[PBEsol] Pb3SSeTe (100) in I4mm, film thickness 8.7 Å: ionization potential (IP) = 4.65 eV